Q: What does HSE06 ΔSCF on r2SCAN+rVV10 geometries give for an Al atom (bonded to 3 N, and to O of the surface) of intact adsorbed Al(NMe2)3 on hydroxylated α-Al2O3(0001) termination with 15.3 μ-OH/nm² (at a coverage of 0.73/nm²) (remark: not checked against measurements)?
A: The core-level Al 2p3/2 binding-energy shift (relative to Al bonded to 3 N in gaseous Al(NMe2)3) is -1.35 eV.

Task: estimate the DFT (r2SCAN) result for an O atom (bonded to 3 Ga; 2.89 Å from the defect) at interstitial H (charge -1; as H on metal; nearest metals Ga at 1.6 Å, Ga at 2.1 Å, Ga at 2.5 Å, Ga at 3.0 Å and Ga at 3.7 Å) in gallium zinc oxide (amorphous, 5 Ga per 1 Zn) (remark: not checked against measurements; a learned potential made the glass; usually not the lowest form at this charge; includes a lasting rearrangement of the glass; without the cell's charged background, about 0.2 eV higher per unit of positive charge; with the core hole its sign may differ).
Answer: initial-state O 1s binding energy relative to the average for oxygen in the defect-free film -0.73 eV and initial-state contribution to the O 1s binding energy shift, referenced to the same atom with no defect present 0.01 eV

Task: estimate the PBEsol ΔSCF on r2SCAN+rVV10 geometries result for an F atom (in ClF, which has no bond to the surface; bonded to Cl) of reacted ClF3 (split into ClF (with no bond to the surface), CH3F (with CH3 from the slab, with no bond to the surface) and F (on Si)) on CH3/Si(111) (1 ML, atop) (at a coverage of 0.87/nm²) (remark: other products may be lower; less sure, as electrons probably drifted into a level that the hole pulls down; a charge-transfer final state, so the main line may lie higher).
Answer: F 1s core ionization energy (relative to the vacuum level of the surface with no adsorbate, calibrated using one experimental peak) 688.86 eV

Task: estimate the harmonic transition-state theory on rev-vdW-DF2 result for CH3OH* → CH3O* + H* on acac-precovered Mo(110) (2.3 acac/nm²) (1.75 nm² cell, acac: acetylacetonate) (remark: this method missed its lab check on clean surfaces' barriers; the layer has a lower arrangement that the search missed; the barrier may be too high, as the path starts above the reactants' lowest state).
Answer: log10 of the rate constant of the forward reaction in s⁻¹ at 200 °C 9.0, log10 of the rate constant of the forward reaction in s⁻¹ at 300 °C 9.8, log10 of the rate constant of the forward reaction in s⁻¹ at 400 °C 10.3 and log10 of the backward rate constant in site⁻¹ s⁻¹ at 300 °C and unit coverages -2.4

Task: estimate the DFT (r2SCAN) result for an ordered alloy with Al on 1 of 16 Cu sites in Cu (Fm-3m) (neutral Cu15Al cell of symmetry Im-3m, in tension along [110], other stresses relaxed).
Answer: length of the most stretched Cu–Cu bond at 0% tensile strain 2.530 Å, length of the most stretched Cu–Cu bond at 1% tensile strain 2.558 Å, length of the most stretched Cu–Cu bond at 2.5% tensile strain 2.600 Å, length of the most stretched Cu–Cu bond at 5% tensile strain 2.672 Å, length of the most stretched Cu–Cu bond at 6.2% tensile strain 2.708 Å and length of the most stretched Cu–Cu bond at 6.9% tensile strain 2.727 Å

Q: What does ωB97M-V/SMD//B3LYP-D4 give for the aqueous cleavage of the Si-O bond of Si(OH)F2-OSiH3 (a cluster model of SiO2) by water (2 further explicit waters, in pure water, associative path) (remark: this method missed its lab check)?
A: The electronic energy of the post-reactive complex measured from the reactants at infinite separation is -33.9 kJ/mol.

Task: estimate the r2SCAN+rVV10 result for hydroxylated monoclinic HfO2(001), with 7.6 bridging OH per nm², after replacing 1.9 OH per nm² by Br (1.05 nm² cell).
Answer: q_Hf from Bader analysis, averaged over surface Hf with 1 bonded added Br, after modification 2.65 e and mean interatomic distance along intact Hf–O back bonds in the modified surface, for surface Hf binding 1 added Br 2.098 Å

Task: estimate the HSE06 ΔSCF on r2SCAN+rVV10 geometries result for a surface P atom (bonded to H and 3 In; 0.4 Å below the adsorbate-free surface's top heavy atom) beside the adsorbed product of the step H2 → H* + H* (H2 dissociates at a bond to H) on clean (110) surface of InP (at a coverage of 0.68/nm²) (remark: its lab check passed, but had no case like this; the product may have lower forms).
Answer: P 2p3/2 core ionization energy (relative to the vacuum level of the surface with no adsorbate, calibrated using one experimental peak) 134.10 eV and P 2p3/2 binding energy shift relative to the substrate peak 0.76 eV

Q: What does r2SCAN ΔSCF on HSE06 geometries give for an added O atom (bonded to 2 Si at 1.62 to 1.65 Å with an angle of 131°; 0.1 Å into the Si from the interface) at interstitial O (charge 0; 0.1 Å into the Si from the interface) in a stack of (001)Si/SiO2 structure at 1.5% equibiaxial compressive strain (remark: atoms' shifts narrowly missed their lab check; one small model of the interface; includes this model's interface dipole)?
A: The E_B − ⟨E_B⟩ for O 1s (average taken inside the amorphous SiO2 without the defect) is -1.05 eV.

Task: estimate the HSE06 (relaxed in HSE06) + transition-state theory with r2SCAN prefactors result for V_O defect in amorphous In-Ga oxide, In/Ga = 1/5 (site-averaged) (remark: a learned potential made the glass; not checked against measurements; only 16 of 32 sites gave a value; in r2SCAN it would probably ionise first at most sites; a larger cell would probably lower r2SCAN's barrier at most sites).
Answer: log10 of the vacancy hop rate (s⁻¹), lowest-barrier hop, charge state 0, 400 °C -0.7

Q: What does DFT (r2SCAN) give for an isolated 1.24 nm thick (100) slab of triniobium aluminide (Pm-3n, no. 223) (9 atomic planes, top and bottom surfaces both Al/Nb-terminated, 300 K, in-plane transport along the more conductive <100> direction) (remark: not checked against measurements; magnetic here, unlike the bulk, perhaps spuriously; functionals differ widely on its moments)?
A: The conductance per unit width in the ballistic limit (Fermi energy shifted by -0.2 eV) is 8.35 G₀/nm, the conductance per unit width in the ballistic limit (Fermi energy shifted by -0.1 eV) is 9.01 G₀/nm, the conductance per unit width in the ballistic limit (Fermi energy shifted by +0.1 eV) is 7.74 G₀/nm and the conductance per unit width in the ballistic limit (Fermi energy shifted by +0.2 eV) is 7.75 G₀/nm.

Q: What does r2SCAN+rVV10 give for a supported Re3 cluster on low-cristobalite SiO2(101) covered with OSiMe3 at 2.4 groups/nm² and OH at 2.4 groups/nm² (energetically preferred flat adsorption geometry) (remark: may include a change of the surface itself; an atom lies within the surface)?
A: The shortest Re-Re distance in the cluster is 2.18 Å, the closest contact with a surface H atom is 1.86 Å, the Bader net charge on the supported cluster (positive = electron-deficient) is 0.30 e, the Hirshfeld net spin population N↑ − N↓ of the cluster is 0.9 μ_B and the energy to detach the cluster from the support with its shape held frozen (positive if bound) is 2.12 eV.